{"formula": "ZrFe4Au", "sg": "F-43m", "xc": "r2SCAN", "4d-projected electron count per Zr site in the occupied bands": 3.3, "occupied Zr 4d band center relative to the Fermi level [eV]": -2.48, "3d-projected electron count per Fe site in the occupied bands": 6.8, "occupied Fe 3d band center relative to the Fermi level [eV]": -2.48, "5d-projected electron count per Au site in the occupied bands": 9.6, "occupied Au 5d band center relative to the Fermi level [eV]": -5.20}
{"formula": "La7ReBr12", "sg": "R-3, no. 148", "xc": "r²SCAN+rVV10", "4p-projected electron count per Br site in the occupied bands": 5.3, "occupied Br 4p band center relative to the Fermi level [eV]": -5.21}
{"formula": "KHC4O4Cl2", "sg": "P1, no. 1", "xc": "r2SCAN", "2p-projected electron count per O site in the occupied bands": 4.7, "DOS-weighted average of E − E_VBM over occupied O 2p states [eV]": -3.35, "3p-projected electron count per Cl site in the occupied bands": 5.0, "DOS-weighted average of E − E_VBM over occupied Cl 3p states [eV]": -3.09}
{"formula": "LiBa2PuO6", "sg": "Fm-3m, no. 225", "xc": "r²SCAN+U", "2p-projected electron count per O site in the occupied bands": 4.8, "DOS-weighted average of E − E_VBM over occupied O 2p states [eV]": -1.91}
{"formula": "MnPt15Zn4", "sg": "P4/mmm, no. 123", "xc": "r2SCAN", "3d-projected electron count per Mn site in the occupied bands": 5.5, "occupied Mn 3d band center relative to the Fermi level [eV]": -2.90, "5d-projected electron count per Pt site in the occupied bands": 9.0, "occupied Pt 5d band center relative to the Fermi level [eV]": -3.39, "3d-projected electron count per Zn site in the occupied bands": 10, "occupied Zn 3d band center relative to the Fermi level [eV]": -7.14}
{"formula": "Ca2IrPt3Ge4", "sg": "P-4m2, no. 115", "xc": "r2SCAN", "4p-projected electron count per Ge site in the occupied bands": 3.0, "occupied Ge 4p band center relative to the Fermi level [eV]": -4.11}
{"formula": "SbNS2Cl8", "sg": "P21/c", "xc": "r²SCAN+rVV10", "5s-projected electron count per Sb site in the occupied bands": 1.3, "DOS-weighted average of E − E_VBM over occupied Sb 5s states [eV]": -10.31, "5p-projected electron count per Sb site in the occupied bands": 1.4, "DOS-weighted average of E − E_VBM over occupied Sb 5p states [eV]": -4.12, "2p-projected electron count per N site in the occupied bands": 3.2, "DOS-weighted average of E − E_VBM over occupied N 2p states [eV]": -4.45}
{"formula": "Hf3GeAs2", "sg": "Immm", "xc": "r2SCAN", "4s-projected electron count per As site in the occupied bands": 1.5, "occupied As 4s band center relative to the Fermi level [eV]": -12.34, "4p-projected electron count per As site in the occupied bands": 3.8, "occupied As 4p band center relative to the Fermi level [eV]": -4.34}
{"formula": "Sb3SeI4Cl3", "sg": "P3m1, no. 156", "xc": "r²SCAN+rVV10", "5s-projected electron count per Sb site in the occupied bands": 2.0, "DOS-weighted average of E − E_VBM over occupied Sb 5s states [eV]": -7.90, "5p-projected electron count per Sb site in the occupied bands": 2.3, "4p-projected electron count per Se site in the occupied bands": 4.4, "DOS-weighted average of E − E_VBM over occupied Se 4p states [eV]": -2.24, "5p-projected electron count per I site in the occupied bands": 5.2}
{"formula": "CsPaSe2", "sg": "P2_1/m, no. 11", "xc": "r²SCAN+rVV10", "5p-projected electron count per Cs site in the occupied bands": 5.9, "occupied Cs 5p band center relative to the Fermi level [eV]": -10.81, "6d-projected electron count per Pa site in the occupied bands": 2.5, "5f-projected electron count per Pa site in the occupied bands": 1.8, "occupied Pa 5f band center relative to the Fermi level [eV]": -1.19, "4p-projected electron count per Se site in the occupied bands": 4.6}
{"formula": "RaAgTeF", "sg": "P4/nmm", "xc": "r²SCAN+rVV10", "4d-projected electron count per Ag site in the occupied bands": 9.9, "DOS-weighted average of E − E_VBM over occupied Ag 4d states [eV]": -3.95, "5s-projected electron count per Te site in the occupied bands": 1.8, "DOS-weighted average of E − E_VBM over occupied Te 5s states [eV]": -10.85, "5p-projected electron count per Te site in the occupied bands": 5.1, "DOS-weighted average of E − E_VBM over occupied Te 5p states [eV]": -2.22}
{"formula": "Pd8BiP2", "sg": "C2/m", "xc": "r2SCAN", "3p-projected electron count per P site in the occupied bands": 3.5, "occupied P 3p band center relative to the Fermi level [eV]": -5.51}
{"formula": "CoNi5Ga2", "sg": "Pbam", "xc": "r2SCAN", "4p-projected electron count per Ga site in the occupied bands": 2.5, "occupied Ga 4p band center relative to the Fermi level [eV]": -4.38}
{"formula": "Ba2Pd6InSb", "sg": "R-3m", "xc": "r2SCAN", "5p-projected electron count per In site in the occupied bands": 2.2, "occupied In 5p band center relative to the Fermi level [eV]": -2.25, "5s-projected electron count per Sb site in the occupied bands": 1.5, "occupied Sb 5s band center relative to the Fermi level [eV]": -10.15, "5p-projected electron count per Sb site in the occupied bands": 3.7, "occupied Sb 5p band center relative to the Fermi level [eV]": -3.18}
{"formula": "RbK2UTe4", "sg": "P2/m, no. 10", "xc": "r²SCAN+rVV10", "4p-projected electron count per Rb site in the occupied bands": 6.0, "DOS-weighted average of E − E_VBM over occupied Rb 4p states [eV]": -10.62, "3p-projected electron count per K site in the occupied bands": 6.0, "DOS-weighted average of E − E_VBM over occupied K 3p states [eV]": -13.92, "6d-projected electron count per U site in the occupied bands": 2.6, "5f-projected electron count per U site in the occupied bands": 2.9}
{"formula": "WCoNi2", "sg": "I-4m2, no. 119", "xc": "r2SCAN", "5d-projected electron count per W site in the occupied bands": 5.1, "occupied W 5d band center relative to the Fermi level [eV]": -3.54, "3d-projected electron count per Co site in the occupied bands": 7.8, "occupied Co 3d band center relative to the Fermi level [eV]": -2.26, "3d-projected electron count per Ni site in the occupied bands": 8.8, "occupied Ni 3d band center relative to the Fermi level [eV]": -2.39}
{"formula": "Rb3SbS3", "sg": "P213", "xc": "r²SCAN+rVV10", "4p-projected electron count per Rb site in the occupied bands": 6.0, "DOS-weighted average of E − E_VBM over occupied Rb 4p states [eV]": -10.23, "5s-projected electron count per Sb site in the occupied bands": 1.7, "DOS-weighted average of E − E_VBM over occupied Sb 5s states [eV]": -8.25, "5p-projected electron count per Sb site in the occupied bands": 2.7, "3p-projected electron count per S site in the occupied bands": 5.0}
{"formula": "FeAsO", "sg": "P2_1/c, no. 14", "xc": "r2SCAN", "2p-projected electron count per O site in the occupied bands": 4.9, "occupied O 2p band center relative to the Fermi level [eV]": -5.61}
{"formula": "C5H16Cl2O9P2Zn", "sg": "P-1, no. 2", "xc": "r²SCAN+rVV10", "3p-projected electron count per P site in the occupied bands": 1.3, "DOS-weighted average of E − E_VBM over occupied P 3p states [eV]": -5.36, "2p-projected electron count per O site in the occupied bands": 5.0, "DOS-weighted average of E − E_VBM over occupied O 2p states [eV]": -3.09, "3p-projected electron count per Cl site in the occupied bands": 5.1, "DOS-weighted average of E − E_VBM over occupied Cl 3p states [eV]": -2.23}
{"formula": "La3AgN3", "sg": "P4/mmm, no. 123", "xc": "r2SCAN", "4d-projected electron count per Ag site in the occupied bands": 9.5, "occupied Ag 4d band center relative to the Fermi level [eV]": -5.80, "5d-projected electron count per La site in the occupied bands": 1.6, "occupied La 5d band center relative to the Fermi level [eV]": -2.66, "4f-projected electron count per La site in the occupied bands": 0.2, "occupied La 4f band center relative to the Fermi level [eV]": -2.39}
{"formula": "Y2Ni4GeAs3", "sg": "P-4m2", "xc": "r2SCAN", "4p-projected electron count per Ge site in the occupied bands": 2.9, "occupied Ge 4p band center relative to the Fermi level [eV]": -4.11, "4s-projected electron count per As site in the occupied bands": 1.6, "occupied As 4s band center relative to the Fermi level [eV]": -12.20, "4p-projected electron count per As site in the occupied bands": 3.8, "occupied As 4p band center relative to the Fermi level [eV]": -4.57}
{"formula": "Sr4CrN4", "sg": "Pnma, no. 62", "xc": "r2SCAN", "3d-projected electron count per Cr site in the occupied bands": 4.5, "DOS-weighted average of E − E_VBM over occupied Cr 3d states [eV]": -2.95, "2p-projected electron count per N site in the occupied bands": 4.5, "DOS-weighted average of E − E_VBM over occupied N 2p states [eV]": -2.29}
{"formula": "Na2Y(CO3)F3", "sg": "Pbca, no. 61", "xc": "r2SCAN", "4d-projected electron count per Y site in the occupied bands": 1.0, "DOS-weighted average of E − E_VBM over occupied Y 4d states [eV]": -3.71, "2p-projected electron count per C site in the occupied bands": 1.4, "DOS-weighted average of E − E_VBM over occupied C 2p states [eV]": -5.62, "2p-projected electron count per O site in the occupied bands": 4.8, "DOS-weighted average of E − E_VBM over occupied O 2p states [eV]": -2.72}
{"formula": "Rb2Y2NpO6", "sg": "C2/m, no. 12", "xc": "r²SCAN+U", "4p-projected electron count per Rb site in the occupied bands": 5.9, "DOS-weighted average of E − E_VBM over occupied Rb 4p states [eV]": -11.37, "4d-projected electron count per Y site in the occupied bands": 1.2, "DOS-weighted average of E − E_VBM over occupied Y 4d states [eV]": -3.35, "6d-projected electron count per Np site in the occupied bands": 1.5, "DOS-weighted average of E − E_VBM over occupied Np 6d states [eV]": -3.68}